Computed values

Task: estimate the r2SCAN ΔSCF on r2SCAN+rVV10 geometries result for a C atom (in C8H10O2Ru; bonded to O and Ru, and to 3 W of the surface; one of 2 alike) of the adsorbed product of the step Ru(dmbd)(CO)3 → Ru(dmbd)(CO)2* + CO* (dmbd = 2,3-dimethylbutadiene) on bare W(110) (coverage 0.88 per nm²) (remark: not checked against measurements; the product may have lower forms).
Answer: shift in carbon 1s binding energy, after adding the work function of the surface without adsorbates, from that of carbon bonded to oxygen and ruthenium in Ru(dmbd)(CO)3 vapor -3.73 eV, initial-state part of the C 1s shift (relative to C bonded to O and Ru in gaseous Ru(dmbd)(CO)3, after adding the adsorbate-free surface's work function) -0.23 eV and final-state (screening) part of the C 1s shift (relative to C bonded to O and Ru in gaseous Ru(dmbd)(CO)3, after adding the adsorbate-free surface's work function) -3.50 eV

Q: What does r²SCAN give for (111) cleavage of boron nitride in F-43m (stepped cleavage, 5.11 × 5.11 Å surface cell, γ = 60°) (remark: not checked against measurements; may depend on the slab's thickness; the slab has begun to turn into another phase)?
A: The relaxed work of separation W_sep for the lowest-energy structure found with r2SCAN (both surfaces combined) is 8.44 J m-2.

Task: estimate the HSE06 on r2SCAN geometries result for an O atom (bonded to 2 In, 1 Ga and 1 Zn at 1.87 to 2.36 Å) in amorphous 2:1:3 indium-gallium-zinc oxide (quenched sample no. 4, free of defects) (remark: such values missed their lab check; a learned potential made the glass).
Answer: ¹⁷O quadrupolar coupling constant C_Q 3.18 MHz

Task: estimate the HSE06 ΔSCF on r2SCAN geometries result for F replacing O adjacent to Zr replacing Al (F_O–Zr_Al) in alpha-alumina (charge -2, atom: F with 2 Al at 1.81 to 1.93 Å, 5 O at 2.17 to 2.36 Å and 1 Zr at 2.20 Å, part of the defect) (remark: such values missed their lab check, which had only other elements).
Answer: F 1s core-level binding energy shift relative to substitutional F on the O site in charge state +1 -4.34 eV

Q: What does r2SCAN with HSE06 band edges give for an interstitial K atom (K_i) in cubic dysprosium oxide (at the chemical-potential limit giving the lowest formation energy, Δμ(K) = 0 eV (elemental reference)) (remark: a lower state may be missing; the guest's 4f shell is frozen; not checked against measurements)?
A: The defect formation energy at the valence band maximum (q = +1) is -0.61 eV, the defect formation energy at the valence band maximum (q = -1) is 9.35 eV and the midgap formation energy is 2.12 eV.

Task: estimate the PBEsol ΔSCF on r2SCAN+rVV10 geometries result for a Cl atom (in Cl3Ti; bonded to Ti) of the adsorbed product of the step TiCl4 → TiCl3* + Cl* on bare (110)-oriented surface of rutile-structured TiO2 (adsorbed at an areal density of 0.87/nm²) (remark: not checked against measurements; the product may have lower forms).
Answer: ΔBE(Cl 2p3/2) vs. Cl bonded to Ti in TiCl4(g) -1.90 eV

Task: estimate the HSE06 result for a Ga vacancy near the interface between HfO2 and GaAs(110) (3.3 Å toward the GaAs interior from interface 2, at the lower (110) face of GaAs against HfO2, 4 As neighbour shell) (remark: one site in one model; one charge is only metastable; the defect moves or rebonds away from this site; includes a wider rearrangement of the stack; not converged with the cell's size; this method missed its lab check).
Answer: +2/+1 trap level above the GaAs valence band edge -0.19 eV, E_c − E(+2/+1), GaAs 1.44 eV, (+2/+1) charge transition level above the a-HfO2 VBM 2.95 eV and E_CBM(a-HfO2) − ε(+2/+1) 2.61 eV

Task: estimate the r2SCAN ΔSCF on HSE06 geometries result for an O atom (bonded to 3 Hf at 2.04 to 2.15 Å; 4.3 Å into the amorphous HfO2 from the interface) in a stack of a-HfO2/a-In3GaZn2O8 stack (remark: atoms' shifts narrowly missed their lab check; one small model of the interface).
Answer: ΔE_B(O 1s) referenced to the average line position inside the a-HfO2 layer 0.10 eV

Task: estimate the ωB97M-V/SMD//B3LYP-D4 result for the third transition state in the aqueous cleavage of the Si-O bond of Si(OSiH3)(OH)2-OH (a cluster model of SiO2) by two HF (3 further explicit waters, etchant at 1 mol/L, its parts already together, associative path; at this point: Si-O breaks and H transfer).
Answer: Wiberg bond order between the central Si and the leaving O 0.21, IAO partial charge of the central Si 1.96 e and IAO charge on the leaving O -0.75 e

Q: What does optB88-vdW//rev-vdW-DF2 give for Si/Ti-terminated Ti5Si3(0001) with adsorbed CH3CHCH3 (remark: the same calculation in rev-vdW-DF2 missed its lab check; the program warned about an electronic state)?
A: The E_form using CH4 gas and H2 gas as references is 0.50 eV.

Task: estimate the PBEsol result for the band of the Si-O stretch of OH bonded to Si (mixed with the motion of the slab's own bonds; the lower in wavenumber of 2 such; one mode per cell) at the reacting site before the step O-HfCl3* + H2O2 → O-HfCl2(OOH)* + HCl (earlier: HfCl4 binds at O-H and loses Cl as HCl) on SiO2(101) (α-cristobalite, 4.9 single silanols/nm²) (1.6 nm² per periodic cell) (remark: not checked against measurements; rough, from few k-points).
Answer: I_IR per cell (in-plane, x + y) 31 km/mol

Q: What does rev-vdW-DF2//r2SCAN+rVV10 give for the reaction SiCl3* → SiCl2* + Cl* (further dissociation; following Si2Cl6 → SiCl3* + SiCl3*; the grafted Si is bonded to one Si of the surface; SiCl3 = trichlorosilyl) on adsorbate-free Si(100) reconstructed p(2×2) with buckled dimers (in-plane supercell area 1.18 nm²) (remark: not checked against measurements)?
A: The reaction energy is -0.43 eV and the ΔE_r (product at best site found) is -0.82 eV.

Task: estimate the r²SCAN result for O replacing N adjacent to an interstitial H atom (O_N–H_i) in beta-silicon nitride (N site, CN = 3 (Si), d_avg = 1.73 Å, M = 1 μB (q = -1), 0 μB (q = -2), metastable at q = -2) (remark: one charge is never the lowest (negative U); the pair isn't bound at some charges; from an extrapolated curve; such barriers missed their lab check, and real ones can be far lower).
Answer: nonradiative electron capture barrier in the Marcus approximation, charge state -1 before capture 0.34 eV, classical barrier for hole capture at charge state -2 (configuration-coordinate diagram) 1.40 eV and activation barrier for capture of a hole at charge -2, Marcus model 1.24 eV

Q: What does r2SCAN+rVV10 give for an O vacancy in the interfacial region between an amorphous Al2O3 film and the SnO(001) substrate (6.0 Å into the amorphous Al2O3 from interface 1, total charge 0, reaction: the O vacancy + H2 → 2 H on its cations) (remark: one path at one site in one model; not checked against measurements)?
A: The energy of the initial state with respect to the neutral site plus free H2 is 0.17 eV, the E_TS relative to neutral site + H2(g) is 0.69 eV and the final-state energy relative to the isolated neutral site and gas-phase H2 is -1.35 eV.

Task: estimate the HSE06 result for C replacing Mg (C_Mg) in MgSe2Zn in P-4m2 (ordered phase of the alloy) (remark: a charge may not be stable).
Answer: zero-phonon transition energy for hole capture by the q = 0 defect 1.71 eV and lattice relaxation energy for hole capture by the 0 charge state 1.75 eV

Q: What does rev-vdW-DF2//r2SCAN+rVV10 give for the reaction Sr* + 2 F* + 2 NH3(g) → Sr vacancy + Sr(NH2)2(g) + 2 HF(g) at a top Sr atom (originally bonded to 7 F) on (111)-oriented SrF2 surface (1.29 nm² slab cell) (remark: r2SCAN+rVV10 missed its lab check on which materials etch)?
A: The energy of the overall reaction per atom removed is 9.53 eV.

Q: What does HSE06 give for the Al_Si defect near the interface of SiO2 with the polar faces of Al0.25Ga0.75N (interface 2 between Al0.25Ga0.75N (N face, (000-1)) and amorphous SiO2, 3.8 Å into the SiO2, 4 O nearest neighbours) (remark: one site in one model; this method missed its lab check)?
A: The isotropic hyperfine coupling constant A_iso of the 17O nucleus with the most spin density, charge state 0 is -33.1 MHz.

Task: estimate the PBE0-D3(BJ)//ωB97X-D3(BJ) result for the gas-phase metathesis of B(CH3)3 with SiH3N(CH3)2 yielding B(CH3)2(N(CH3)2) and SiH3CH3 (remark: not checked against measurements).
Answer: activation enthalpy at 298 K relative to the separated reactants on the singlet surface 75.3 kJ/mol

Q: What does TASK on r2SCAN geometries give for F-43m ZnTe containing 2.8×10²⁰ cm⁻³ of As_Te defects (1.56% of Te sites) (neutral dopant repeated periodically, cell clamped at the dopant-free r2SCAN+rVV10 lattice, SO coupling ignored) (remark: not checked against measurements)?
A: The Fermi level penetration into the valence band (rigid bands of the pure host, same hole density) is 0.104 eV and the electronic density of states at E_F from the undoped band structure, held rigid with the same number of valence band holes is 4.1e+21 per eV per cm³.

Q: What does r²SCAN give for the recoil ejection of O from the surface of monoclinic HfO2(001) after hydroxylation, with 7.6 bridging OH per nm² (outward normal impulse on the oxygen atom, bound to the surface via 2 hafnium neighbors and recessed 0.78 Å from the highest atom, 1.06 nm² simulation cell at 0 K) (remark: not checked against measurements)?
A: The unrelaxed removal energy of neutral O (all atoms fixed) is 9.71 eV.

Task: estimate the G0W0@ωB97X-D3(BJ)//ωB97X-D3(BJ) result for gaseous Ge(OEt)3 (name: triethoxogermanium) (remark: not checked against measurements).
Answer: ionization energy of occupied level 13, counted from the highest, degenerate levels grouped 15.6 eV, ionization energy of occupied level 14, counted from the highest, degenerate levels grouped 15.7 eV, ionization energy of occupied level 15, counted from the highest, degenerate levels grouped 16.4 eV, ionization energy of occupied level 16, counted from the highest, degenerate levels grouped 17.8 eV, ionization energy of occupied level 17, counted from the highest, degenerate levels grouped 20.3 eV and ionization energy of occupied level 18, counted from the highest, degenerate levels grouped 20.7 eV

Q: What does r²SCAN give for an O atom (bonded to 2 Ga; 3.99 Å from the defect) at an O vacancy holding one H (charge -1; as H on metal; the missing O was bonded to 2 Ga and 1 Zn; nearest metals Zn at 1.7 Å, Ga at 1.7 Å, Ga at 2.1 Å, Zn at 3.4 Å and Ga at 3.5 Å) in non-crystalline Ga-Zn oxide of metal composition Ga:Zn = 1:1 (remark: not checked against measurements; a learned potential made the glass; metals trap two of the electrons; without the cell's charged background, about 0.2 eV higher per unit of positive charge; with the core hole its sign may differ)?
A: The initial-state O 1s core-level binding energy shift relative to the O average in the defect-free film is -0.98 eV and the defect-induced initial-state shift in the O 1s binding energy of the same atom is -0.14 eV.

Task: estimate the PW6B95-D3(BJ)//ωB97X-D3(BJ) result for gas-phase abstraction from Si(CH3)4 by atomic fluorine to form Si(CH2)(CH3)3 and HF.
Answer: ΔH_rxn at 298 K -136.5 kJ/mol

Task: estimate the r²SCAN result for an Ir atom dissolved interstitially in amorphous Si2N2O (charge +1 e, most stable site in each amorphous cell, cell-averaged) (remark: a learned potential made the glass; the guest binds to a flaw of the glass in some cells).
Answer: Bader charge of Ir 0.03 e and N↑ − N↓ 0.7 μB